{"formula": "B2 ScAg", "sg": "Pm-3m, No. 221", "case": "r²SCAN geometry", "xc": "LAK", "ρ₀ × λ, isotropic constant electron mean free path [×10⁻¹⁶ Ω m²]": 9.53}
{"formula": "HNMe2 adsorbed on bare RuAl(110)", "case": "molecular adsorption, coverage 1.00 nm⁻²", "xc": "vdW-DF2", "closest bonding distance of adsorbate N to surface Ru [angstrom]": 2.40}